DFT results

We ran r²SCAN+rVV10 on As5In7Te3 (space group Cc) and found that its calculated band gap is 0.1 eV.

When interstitial B in Th3Pt5 (space group P-62m) is calculated with r²SCAN, the binding energy of one added B atom is -0.13 eV, the volume that one added B atom takes up is 3.8 Å³ and the change of the cell's net moment with one B atom added is 0.00 μB.

We ran r²SCAN+rVV10 on CuAl4P7 (space group I41/a) and found that its shear modulus is 42 GPa and its Young's modulus is 110 GPa.

We ran HSE06 with spin-orbit coupling where it matters, at 300 K on AgInTe3Zn (space group Cm) and found that its density-of-states mass of the holes in HSE06 is 0.38 mₑ.

We ran r²SCAN on Ge6Y5 (space group Cmmm) and found that its density is 5.95 g/cm³, its energy above competing phases is 45 meV/atom, its cohesive energy is 4.85 eV/atom and its states at Fermi level is 0.38 per eV per atom.

We ran G0W0@r²SCAN on mullite-type Al4Bi2O9 and found that its calculated band gap by G0W0 is 4.88 eV.

We ran r²SCAN on Ca8As2S5 (space group Cmc21) and found that its density is 2.79 g/cm³, its energy above competing phases is 36 meV/atom and its cohesive energy is 4.54 eV/atom.

When Si4Th5 (space group Pnma) is calculated with r²SCAN, the net moment is 0.0 μB per atom.